compound	space group	system	method	result
AgCuS	Pnma, No. 62	+1.5% [010] uniaxial strain, lateral dimensions fixed	GGA-PBE	nearest-neighbor distance averaged over all atoms 2.338 Å; d_min(Cu–first shell) 2.272 Å; maximum distance from Cu to its first-shell neighbors 2.356 Å
TaNbN2	Pmm2, No. 25	biaxially strained by +3% in the (001) plane, cell otherwise fixed	GGA-PBEsol	nearest-neighbor distance averaged over all atoms 2.245 Å; d_min(Ta–first shell) 2.228 Å; maximum distance from Ta to its first-shell neighbors 2.268 Å
Pb2HfZrO6	R3m, No. 160	+1% [11-20] uniaxial strain, lateral dimensions fixed	GGA-PBEsol	nearest-neighbor distance averaged over all atoms 2.110 Å; d_min(Zr–first shell) 2.036 Å; maximum distance from Zr to its first-shell neighbors 2.182 Å
K2Na2H4SeS3	Cm	+2.25% shear strain between [100] and [010]	r²SCAN	nearest-neighbor distance averaged over all atoms 1.861 Å; d_min(H–first shell) 1.344 Å; maximum distance from H to its first-shell neighbors 1.468 Å
ZrTa4C5	C2/m, No. 12	biaxially strained by +2.4% in the (001) plane, cell otherwise fixed	r²SCAN	nearest-neighbor distance averaged over all atoms 2.242 Å; d_min(Zr–first shell) 2.308 Å; maximum distance from Zr to its first-shell neighbors 2.356 Å
MnFeCoNi5	P4/mmm	on the lattice of MnFePtNi5	GGA-PBEsol	nearest-neighbor distance averaged over all atoms 2.512 Å; average of the 12 shortest interatomic distances from the Co site 2.537 Å
GeS	-	2D sheet	GGA-PBE	nearest-neighbor distance averaged over all atoms 2.424 Å; out-of-plane distance between the outermost atoms 2.565 Å; a-axis lattice constant 3.652 Å; lattice parameter b 4.474 Å; average of the 3 shortest interatomic distances from the S site 2.453 Å
Ti2Mo2CN3	Imm2, No. 44	+6.75% shear deformation between [001] and [100]	GGA-PBEsol	nearest-neighbor distance averaged over all atoms 2.115 Å; d_min(N–first shell) 2.108 Å; maximum distance from N to its first-shell neighbors 2.205 Å
GaSe	I4/mcm, No. 140	+2.4% [110] uniaxial strain, lateral dimensions fixed	r²SCAN	nearest-neighbor distance averaged over all atoms 2.606 Å; d_min(Ga–first shell) 2.428 Å; maximum distance from Ga to its first-shell neighbors 3.350 Å
Pb2BiTaO6	P4/mmm, No. 123	with the lattice vectors of Ba2BiTaO6	GGA-PBE	nearest-neighbor distance averaged over all atoms 2.264 Å; average of the 12 shortest interatomic distances from the Pb site 3.072 Å
Hg2SO4	P2/c, No. 13	biaxially strained by -3% in the (001) plane, cell otherwise fixed	r²SCAN+D3(BJ)	nearest-neighbor distance averaged over all atoms 1.675 Å; d_min(O–first shell) 1.455 Å; maximum distance from O to its first-shell neighbors 1.502 Å
V2O5	C2/c, No. 15	with the lattice vectors of Nb2O5	GGA-PBE	nearest-neighbor distance averaged over all atoms 1.676 Å; average of the 6 shortest interatomic distances from the V site 2.116 Å
HfSn3O8	P2, No. 3	with the lattice vectors of HfTi3O8	GGA-PBEsol	nearest-neighbor distance averaged over all atoms 1.966 Å; average of the 6 shortest interatomic distances from the Sn site 2.016 Å
Pt2Pd2GeNi	Pmmm, No. 47	with the lattice vectors of Pt2Pd2GeSi	GGA-PBEsol	nearest-neighbor distance averaged over all atoms 2.482 Å; average of the 8 shortest interatomic distances from the Ni site 2.494 Å
ScNbMnCo	P4mm, No. 99	with the lattice vectors of ScVMnCo	GGA-PBEsol	nearest-neighbor distance averaged over all atoms 2.531 Å; average of the 8 shortest interatomic distances from the Nb site 2.518 Å
Zr3TaAl2C2	P3m1, No. 156	+1.5% [0001] uniaxial strain, lateral dimensions fixed	r²SCAN	nearest-neighbor distance averaged over all atoms 2.445 Å; d_min(C–first shell) 2.209 Å; maximum distance from C to its first-shell neighbors 2.309 Å